Simulation summary

| formula | symmetry | theory | distance from scandium to the closest atom in its first coordination shell [Å] | maximum distance from Sc to its first-shell neighbors [Å] |
|---|---|---|---|---|
| ScAl5N6 | C2/m | DFT-PBEsol | 2.140 | 2.149 |
| monoclinic O7ScSi2Y | #5 | DFT-PBEsol | 2.095 | 2.137 |
| ScGaAl2N4 | Cm | DFT-PBEsol | 2.014 | 2.086 |
| monoclinic O6ScSr2Ta | #15 | DFT-PBEsol | 2.080 | 2.085 |
| monoclinic ordered Sc0.5In0.5N | #12 | DFT-PBEsol | 2.224 | 2.296 |
| YScAl4N6 | Cm | DFT-r2SCAN | 2.135 | 2.235 |
| monoclinic InN6Sc5 | #12 | DFT-PBEsol | 2.190 | 2.263 |
| monoclinic GaN6Sc5 | #12 | DFT-PBE | 2.228 | 2.282 |
| monoclinic AlO3Sc | #12 | DFT-PBEsol | 2.032 | 2.169 |
| monoclinic Ge2S2Sc2Te3 | #8 | DFT-r2SCAN | 2.516 | 3.009 |
| monoclinic I3P3Sc8 | #12 | DFT-PBE | 2.580 | 3.311 |